Computed values

formula & space group & system & functional & remark & result \\
\hline
In$_3$Se$_4$ & - & neutral $\mathrm{V_{In}}$ center (6-fold site) in a sheet, 28 atoms per supercell & HISS & - & near-Fermi-level density of states (DOS, window half-width ≈ 0.4 eV) 0.059 states/eV per atom \\
W$_3$V$_2$N$_5$ & #8 & - & GGA-PBEsol & - & near-Fermi-level density of states (DOS, window half-width ≈ 0.4 eV) 0.501 states/eV per atom \\
ZnTi$_2$O & #11 & neutral $\mathrm{Ti_{i}}$ center, 32 atoms per supercell & r²SCAN+D3(BJ)-ATM & - & near-Fermi-level density of states (DOS, window half-width ≈ 0.4 eV) 0.584 states/eV per atom \\
Ir3Ga2Al & P4/mmm & - & GGA-PBEsol & doubtful: the average over energy may be far from the value at the Fermi level itself, and can even change the other way & near-Fermi-level density of states (DOS, window half-width ≈ 0.4 eV) 0.389 states/eV per atom \\
CaBe2Ge2-type Co$_2$ThP$_2$ & - & - & r²SCAN & - & near-Fermi-level density of states (DOS, window half-width ≈ 0.4 eV) 0.350 states/eV per atom; spin polarisation in the vicinity of the Fermi level 5.82 %; maximum local spin moment 0.924 Bohr magnetons \\
RhIrCa$_2$Si$_2$ & #11 & - & TM & - & near-Fermi-level density of states (DOS, window half-width ≈ 0.4 eV) 0.485 states/eV per atom \\
Ni2Ge & P63/mmc & Zr substituting for Ni (14-fold site), 1 in 24 & HSE03 & - & near-Fermi-level density of states (DOS, window half-width ≈ 0.4 eV) 0.393 states/eV per atom \\
Al$_4$Ga$_3$MgCa$_2$ & #115 & neutral $\mathrm{B_{i}}$ center, 30 atoms per supercell & r²SCAN & - & near-Fermi-level density of states (DOS, window half-width ≈ 0.4 eV) 0.268 states/eV per atom \\
Al$_3$InPd$_4$La$_2$ & #21 & neutral $\mathrm{V_{Pd}}$ center (site 2 of 3), 30 atoms per supercell & r²SCAN+SOC & - & near-Fermi-level density of states (DOS, window half-width ≈ 0.4 eV) 0.584 states/eV per atom \\
NiMn$_2$Cr & #225 & $\mathrm{Au_{Ni}}$ center, 1 out of 8 & GGA-PBEsol & doubtful & near-Fermi-level density of states (DOS, window half-width ≈ 0.4 eV) 1.125 states/eV per atom; spin polarisation in the vicinity of the Fermi level -36.08 %; total spin moment m$_s$ of the cell 32.71 Bohr magnetons; maximum local spin moment 2.482 Bohr magnetons \\
InRu$_3$Sc$_4$ & #123 & $\mathrm{Zr_{Sc}}$ center, 1 out of 16 & r²SCAN-L & - & near-Fermi-level density of states (DOS, window half-width ≈ 0.4 eV) 0.524 states/eV per atom \\
RhIrCo$_2$Y$_2$ & #12 & - & r²SCAN & not the ground state & near-Fermi-level density of states (DOS, window half-width ≈ 0.4 eV) 0.627 states/eV per atom; spin polarisation in the vicinity of the Fermi level -30.85 %; maximum local spin moment 1.855 Bohr magnetons \\
tetragonal SmCoGa5 & P4/mmm & - & r²SCAN & not the ground state & near-Fermi-level density of states (DOS, window half-width ≈ 0.4 eV) 0.693 states/eV per atom; spin polarisation in the vicinity of the Fermi level 55.99 %; maximum local spin moment 5.192 Bohr magnetons \\
AlTa$_2$MoC$_3$ & #8 & - & BEEF-vdW & - & near-Fermi-level density of states (DOS, window half-width ≈ 0.4 eV) 0.383 states/eV per atom \\
NbGeC2 & P3m1 & Ta substituting for Nb (site 2 of 4), 25% Ta & GGA-PBEsol & - & near-Fermi-level density of states (DOS, window half-width ≈ 0.4 eV) 0.316 states/eV per atom \\
Ir$_4$YSr & #216 & $\mathrm{Lu_{Y}}$ center, 1 out of 4 & PBEsol+SOC & - & near-Fermi-level density of states (DOS, window half-width ≈ 0.4 eV) 0.820 states/eV per atom \\
V$_2$Ti$_2$GeSi & #99 & $\mathrm{Mo_{V}}$ center, 1 out of 8 & rev-vdW-DF2 & - & near-Fermi-level density of states (DOS, window half-width ≈ 0.4 eV) 0.587 states/eV per atom \\
B2 PdMn & #221 & $\mathrm{Ni_{Pd}}$ center, 1 out of 16 & r²SCAN & - & near-Fermi-level density of states (DOS, window half-width ≈ 0.4 eV) 0.480 states/eV per atom; total spin moment m$_s$ of the cell 0.000 Bohr magnetons; maximum local spin moment 4.271 Bohr magnetons \\
Sn$_2$In$_7$Ag$_3$ & #156 & neutral $\mathrm{In_{Sn}}$ center (next to 3 Ag, 3 In and 6 Sn), 36 atoms per supercell & r²SCAN & - & near-Fermi-level density of states (DOS, window half-width ≈ 0.4 eV) 0.377 states/eV per atom \\
Ni$_5$MnP & #123 & neutral $\mathrm{V_{Mn}}$ center, 28 atoms per supercell & r²SCAN+rVV10 & - & near-Fermi-level density of states (DOS, window half-width ≈ 0.4 eV) 0.742 states/eV per atom; spin polarisation in the vicinity of the Fermi level -9.80 %; total spin moment m$_s$ of the cell 14.72 Bohr magnetons; maximum local spin moment 3.813 Bohr magnetons \\
La5Ru2Au & Fmmm & - & HSE03 & - & near-Fermi-level density of states (DOS, window half-width ≈ 0.4 eV) 0.791 states/eV per atom \\
NbBSe & R-3m & - & DFT-LDA & doubtful & near-Fermi-level density of states (DOS, window half-width ≈ 0.4 eV) 0.202 states/eV per atom \\
RuNiAl12 & Amm2 & neutral Al vacancy (next to 10 Al and 1 Ru), 42-atom cell & GGA-PBEsol & - & near-Fermi-level density of states (DOS, window half-width ≈ 0.4 eV) 0.369 states/eV per atom \\
GaCoRhNb & #119 & neutral $\mathrm{Nb_{Rh}}$ center, 32 atoms per supercell & HSE12s & - & near-Fermi-level density of states (DOS, window half-width ≈ 0.4 eV) 0.324 states/eV per atom \\